Calculated properties

According to DFT (PBEsol), migration of the N interstitial in face-centered cubic rhodium (path: the lowest for long-range travel) (remark: a rival form or path lies close; this method missed its lab check) has an activation energy for migration under hydrostatic strain, volume change -1.5% of 1.483 eV, an activation energy for migration under hydrostatic strain, volume change +1.5% of 1.339 eV, a migration energy at -2% biaxial strain in the (111) plane for the most favorable orientation of 1.407 eV, a migration energy at +2% biaxial strain in the (111) plane for the most favorable orientation of 1.030 eV, a migration energy at -1% strain under uniaxial stress along [100], most favorable orientation of 1.416 eV and a migration energy at +1% strain under uniaxial stress along [100], most favorable orientation of 1.380 eV. According to RPBE-D3//r2SCAN+rVV10, AlMe2Cl adsorbed on fluorinated wurtzite ZnO(10-10), with 11.9 F per nm² (coverage 0.75 per nm², intact) (remark: not checked against measurements; the surface is metastable, as it has a lower form; at best metastable, as a reacted form is lower in r2SCAN+rVV10; a bond of the surface opens) has an adsorption energy relative to ½ [AlMe2Cl]2 of -0.99 eV. At the PBE0-D3(BJ)/SMD//B3LYP-D4 with 12 explicit outer waters level, the aqueous half-reaction [RuO2F3(H2O)]⁻ + 2 H⁺ + 2 e⁻ ⇌ [RuF3(OH)2(H2O)]⁻ (remark: the method's mean absolute error on like measurements is 0.19 V) shows a standard-state reduction potential referenced to SHE of 1.37 V. According to PBEsol + Boltzmann transport with a constant mean free path, Ni3Bi2Se2 (space group C2/m) (r2SCAN structure, axes c < b < a) (remark: not checked against measurements) has a transverse orbital magnetoresistance Δρ/ρ at Bλ = 100 T nm (averaged over three axes) of 1.6 %, a transverse orbital magnetoresistance Δρ/ρ at Bλ = 1000 T nm (averaged over three axes) of 45 %, an orbital LMR at B × MFP = 100 T nm (mean of three axes) of 0.91 % and an orbital LMR at B × MFP = 1000 T nm (mean of three axes) of 20 %.